Calculated properties

When the Si–H complex (Si_Ga–H_i) in zinc-blende gallium phosphide (charge +1, spin 1/2, about C3v symmetry, nucleus: Ga with 4 P at 2.34 to 2.35 Å, 2.34 Å from the atom with the most spin, mean of 3 alike) is calculated with PBEsol on HSE06 geometries (remark: this charge is never the stable one; the isotropic part lacks core polarization), the isotropic hf interaction constant a of ⁶⁹Ga is -20.4 MHz and the axial hyperfine coupling constant b of ⁶⁹Ga (with A∥ = a + 2b) is -0.72 MHz.

When one Cl atom on free-standing graphene with a single C vacancy whose 3 rim atoms are replaced by N is calculated with transition-state theory on RPBE-D3(0) on r2SCAN+rVV10 geometries (remark: not checked against measurements; bonds of the sheet break open; the atom probably desorbs more easily than it passes; rough, by a factor of ten or more; no tunnelling), the log₁₀(k/s⁻¹) for through-sheet barrier crossing from the landing site at 25 °C is -81.4 and the log₁₀(k/s⁻¹) for through-sheet barrier crossing from the landing site at 400 °C is -29.4.

We ran r2SCAN ΔSCF on r2SCAN+rVV10 geometries on an N atom (in C6H18N3Ti; bonded to 2 C and Ti; one of 2 alike) of the adsorbed product of the step Ti(NMe2)4 → Ti(NMe2)3* + NMe2* on bare Ni(111) surface (at a coverage of 1.20/nm²) (remark: not checked against measurements; the product may have lower forms) and found that its initial-state part of the N 1s shift (relative to N bonded to 2 C and Ti in gaseous Ti(NMe2)4, after adding the adsorbate-free surface's work function) is 1.83 eV.

We ran r2SCAN meta-GGA on vacancy-mediated Hf diffusion in trigonal tantalum hemicarbide (space group No. 164) (Ta-site species + V_Ta pair, chemical-potential range cut off by elemental precipitation or spontaneous vacancies, stability against other compounds not imposed) (remark: this method missed its lab check; diffusion in real samples may be far faster) and found that its activation energy of diffusion with equilibrium vacancies, Ta-rich is 8.76 eV and its activation energy of diffusion with equilibrium vacancies, C-rich is 7.66 eV.

When an interstitial H atom (H_i) in zinc-blende gallium antimonide (space group No. 216) (defect charge -1, conc. 1E20 cm-3, temp. 300 K, relaxation-time approx., w/o free-carrier scattering) is calculated with r2SCAN + T-matrix and Boltzmann transport (remark: this method missed its lab check on dopants that give free carriers; the defect's scattering is probably a little low), the phonon frequency f_50 at 50% of the accumulated κph is 0.98 THz and the phonon mean free path ℓ at which the normalised accumulated κ is 50% is 440 nm.

We ran r2SCAN molecular dynamics on the recoil ejection of AlF2 from the surface of AlN(0001) with θ(F) = 3/4 ML, 1 ML being one per top Al (18.94 eV recoil along the outward surface normal applied to AlF2 as a unit, bridging ligands included, 3 Al-N and 2 F-Al surface bonds, Al 1.69 Å beneath the topmost atom, 1.00 nm² supercell, T = 0 K, single MD trajectory) and found that its magnetisation integrated within the AlF2 group's atomic spheres at t = 78.32 fs is 0.15 μB and its magnetisation integrated within the AlF2 group's atomic spheres at t = 100.63 fs is 0.35 μB.

We ran HSE06 hybrid DFT on the P–Sc complex (P_Si–Sc_Si) in 4H-silicon carbide (4H polytype, charge +1, spin 1/2, on the quasi-cubic site of Si and the quasi-cubic site of Si, about C1 symmetry, nucleus: C with 3 Si at 1.86 to 1.88 Å and 1 Sc at 2.15 Å, with the most spin) and found that its ¹³C hyperfine A-tensor eigenvalue closest to zero is 4.71 MHz, its intermediate-magnitude principal value of the ¹³C hyperfine tensor is 4.82 MHz, its ¹³C hyperfine tensor eigenvalue with the largest absolute value is 158 MHz and its part of the ¹³C hyperfine constant a_iso due to core-electron spin polarization is -58.8 MHz.

We ran RPBE//rev-vdW-DF2 on AlI3 adsorbed on Al/Cu-terminated θ-CuAl2(101) (remark: the same calculation in rev-vdW-DF2 missed its lab check) and found that its surface binding energy of the adsorbate, Eb (negative if bound) is -0.91 eV and its energy of formation from Al(s), HI(g) and H2(g) is -3.59 eV.

When one N2 molecule in amorphous-phase Hf2Si2O5N2 is calculated with rev-vdW-DF2 on r2SCAN+rVV10 geometries (remark: not checked against measurements; a learned potential made the glass; for the intact gas, which may also react with the glass; in some cells the barrier is only a lower bound for its path, or the gas is partly an ion, which semilocal DFT favours), the median permeation activation energy EP (5 cells, maximum along the most favorable pathway through the glass, measured from the free gas) is 2.81 eV and the activation energy for diffusion, from the most stable site to the top of the easiest path through the glass (median of 5 cells) is 2.63 eV.

When a Zn atom (bonded to 5 O; 3.84 Å from the defect) at an O vacancy (charge 0; the missing O was bonded to 3 Ga; nearest metals Ga at 1.5 Å, Ga at 1.6 Å, Ga at 2.8 Å, Ga at 3.1 Å and Ga at 3.7 Å) in a-GaZnO (Ga:Zn = 5:1) is calculated with LAK on r2SCAN geometries (remark: such values missed their lab check; a learned potential made the glass), the ⁶⁷Zn quadrupole coupling constant (C_Q) is -11.1 MHz.

When SnSSe stacked AbC BaC on a HfSe2 layer, its S side down and Se side up (S-Sn-Se) (sites labeled bottom to top, uppercase for anions and lowercase for cations, strained to the same lattice parameter) is calculated with rev-vdW-DF2 (remark: not checked against measurements; sensitive to the choice of valence shells), the ΔE vs. AbC AcB stacking is 8.24 meV per unit cell and the distance from the top atomic plane of the lower layer to the bottom atomic plane of the upper layer is 3.029 angstrom.

When Si(OSiH3)F2–OSiH3 + H2O (aqueous Si–O cleavage, SiO2 cluster model) (no further explicit solvent waters, etchant at 1 M, direct pathway, no adduct) is calculated with DLPNO-CCSD(T)/CBS//B3LYP-D4 plus ωB97M-V/SMD solvation (remark: this method missed its lab check), the Gibbs free energy of association of the separated reactants into the reactant complex at 25 °C is 15.7 kJ mol⁻¹, the ΔGTS (relative to separated reactants, Si-O formation, Si-O cleavage, H transfer, T = 25 °C) is 138.8 kJ mol⁻¹ and the G_rel of the product complex (25 °C, reference: infinitely separated reactants) is 31.4 kJ mol⁻¹.

We ran HSE06 on r2SCAN+rVV10 geometries on a PtSe2/CuGaP2Se6 heterostructure (monolayer on polar monolayer) ((√3×√3)R30° on (1×1), polar layer strained to fit, with PtSe2 on its Cu-bearing face and its dipole pointing toward that face) (remark: not checked against measurements) and found that its theoretical VBM–CBM gap is 1.83 eV.

When the reaction I(g) → I(surface) on clean Ru(10-10) surface after uptake of 6.5 I atoms/nm² (simulation cell with a 0.92 nm² cross-section parallel to the surface) is calculated with rev-vdW-DF2//r2SCAN+rVV10 (remark: r2SCAN+rVV10 missed its lab check; its electronic state is in doubt; r2SCAN+rVV10's magnetism here may be an artefact), the integral reaction energy at this coverage, averaged from zero coverage is -3.41 eV.

We ran HSE06 hybrid DFT on a Rh-on-Ce substitution (Rh_Ce) in ceria (CeO2) (Δμi = 0 for all elements, relative to the elemental phases) (remark: an unsure finite-size correction; a hybrid suits this metal reservoir poorly; not checked against measurements) and found that its energy of formation for net charge +7 with the electron chemical potential at the VBM is 2.81 eV.

We ran r2SCAN meta-GGA on a-In-Si-Zn-O (In:Si:Zn = 3:1:2) containing an H_i defect (charge state -1, H forms a hydroxyl on an O with one Zn (2.04 Å) and two In neighbours (2.17, 2.20 Å), nearest other O 1.58 Å from H) (remark: a learned potential made the glass; this method's wavenumbers just missed their lab check) and found that its calculated harmonic O-H stretch frequency is 2797 cm^-1, its O–H distance is 1.010 angstrom and its QB(H) is 0.62 e.